ordered AlSe0.5S0.5, two-dimensional (2D) nanosheet, -1% in-plane biaxial strain / DFT (r2SCAN) / direction-averaged hole mass m_h (harmonic mean) 2.547 m0 / energy difference ΔE with respect to the unstrained lattice 2.101 meV per atom / average in-plane stress σ_2D (+ tensile, − compressive) -1.149 N/m
trigonal Cd2 Mg1 Se4 Zn1 in P3m1, no. 156 / DFT-PBEsol / cell volume per atom 26.3 Å³ per atom
rhombohedral O3 Sc1 Y1 in R-3, no. 148 / DFT-PBE / computed bandgap 4.54 eV; vs experiment: O3 Sc1 Y1 (phase not stated): band gap = 5.8 eV (film, co-sputtered on Ge)
Mn2HfTiO6 in R3 / DFT (r2SCAN) / total magnetic moment per atom 0.00 μB/atom